First-principles data

Zr3O3N2 in Cmcm, No. 63
functional: HSE06
minimum vertical separation between the two lowest conduction bands near the CBM (HSE06, up to 5 eV): 0.00 eV

Ga2GeTe in I-42d, No. 122, carriers: electrons
functional: HSE06
minimum vertical separation between the two lowest conduction bands near the CBM (HSE06, up to 5 eV): 0.47 eV

RaGe2O5 in Cmce, No. 64
functional: HSE06
minimum vertical separation between the two lowest conduction bands near the CBM (HSE06, up to 5 eV): 0.54 eV

Zn2SiO4-IV, carriers: electrons
functional: HSE06
minimum vertical separation between the two lowest conduction bands near the CBM (HSE06, up to 5 eV): 1.56 eV

Al3Sr3Ge2SbO14 in P321, No. 150
functional: HSE06
minimum vertical separation between the two lowest conduction bands near the CBM (HSE06, up to 5 eV): 2.28 eV

Bi2SiO5 in Cmc21, No. 36
functional: HSE06
minimum vertical separation between the two lowest conduction bands near the CBM (HSE06, up to 5 eV): 0.40 eV

aluminate sodalite WAl6Sr4O16 in I-43m, No. 217
functional: HSE06
minimum vertical separation between the two lowest conduction bands near the CBM (HSE06, up to 5 eV): 0.65 eV

Sn6Bi7PrO24 in P1, No. 1
functional: HSE06
remark: without spin-orbit coupling
minimum vertical separation between the two lowest conduction bands near the CBM (HSE06, up to 5 eV): 0.38 eV

Al2GaN3 in Cmc21, No. 36
functional: HSE06
minimum vertical separation between the two lowest conduction bands near the CBM (HSE06, up to 5 eV): 1.52 eV

Y2BaO4 in Pnma, No. 62
functional: HSE06
minimum vertical separation between the two lowest conduction bands near the CBM (HSE06, up to 5 eV): 0.44 eV

TlPO3 in P-421c, No. 114
functional: HSE06
minimum vertical separation between the two lowest conduction bands near the CBM (HSE06, up to 5 eV): 0.12 eV

YSc3O6 in P21/m
functional: HSE06
minimum vertical separation between the two lowest conduction bands near the CBM (HSE06, up to 5 eV): 0.90 eV

Bi3SbO7 in P-1, No. 2
functional: HSE06
minimum vertical separation between the two lowest conduction bands near the CBM (HSE06, up to 5 eV): 0.19 eV

WLa6O12 in R-3, No. 148
functional: HSE06
minimum vertical separation between the two lowest conduction bands near the CBM (HSE06, up to 5 eV): 0.07 eV

Zr4Bi2O11 in C2/c, No. 15
functional: HSE06
minimum vertical separation between the two lowest conduction bands near the CBM (HSE06, up to 5 eV): 0.06 eV

SnTi3O8 in P2, No. 3
functional: HSE06
minimum vertical separation between the two lowest conduction bands near the CBM (HSE06, up to 5 eV): 0.39 eV